First-principles data

intermetallic Ti$_4$CoCu$_8$Al$_3$ [P4/mmm, No. 123], under 12 GPa / r2SCAN meta-GGA / relative volume change: -7.006 %
intermetallic Co$_4$Rh [I4/m, No. 87], under 4 GPa / GGA-PBEsol / relative volume change: -1.665 %
lanthanum bismuth sulfide La$_4$BiS$_7$ [P$\bar{4}$m2, No. 115], under 4 GPa / r2SCAN meta-GGA / relative volume change: -4.877 %
C$_8$H$_{16}$N$_2$O$_8$S$_2$ [P$\bar{1}$, No. 2], under 2 GPa / r²SCAN+D3(BJ) / relative volume change: -6.765 %
Ti4NbCo5 [P4/mmm], at 4 GPa / GGA-PBEsol / relative volume change: -1.739 %
CaF2 [P63/mmc], at 12 GPa / HSE06 hybrid DFT / relative volume change: -13.10 %
ordered SnS$_{0.4}$Se$_{0.2}$Te$_{0.4}$ [R$\bar{3}$m, No. 166], under 8 GPa / r2SCAN meta-GGA / relative volume change: -11.51 %
C$_{22}$H$_{18}$O$_2$ [P$\bar{1}$, No. 2], under 1 GPa / rVV10 / relative volume change: -6.064 %
SnCdTeSe [P4/mmm, No. 123], under 1 GPa / r2SCAN meta-GGA / relative volume change: -1.799 %
Ge2Sn3ZnO6 [P4mm], at 1 GPa / r²SCAN+rVV10 / relative volume change: -2.881 %
LaLuAl2O6 [P-3m1], at 20 GPa / HSE06 hybrid DFT / relative volume change: -9.043 %
Fe2PtNiN [P4/mmm], at 15 GPa / GGA-PBEsol / relative volume change: -5.250 %
intermetallic CuInSn [P4mm, No. 99], under 4 GPa / GGA-PBEsol / relative volume change: -5.185 %
Ge7Si2C [R3m], at 3 GPa / r2SCAN meta-GGA / relative volume change: -3.236 %
intermetallic RuPt$_3$ [P4/nmm, No. 129], under 10 GPa / r2SCAN meta-GGA / relative volume change: -3.173 %
intermetallic Cr$_2$Mn$_3$Al [P4/mmm, No. 123], under 5 GPa / r2SCAN meta-GGA / relative volume change: -1.882 %